According to r2SCAN with HSE06 band edges, a vacant Se site (Va_Se) in Cs₃B₆H₁₂Se₄Br (#186) (2b site (1/3, 2/3, 0.28)) (remark: further charges may be stable) has a number of unpaired electrons in the +1 charge state of 1 and a number of unpaired electrons in the 0 charge state of 0.00.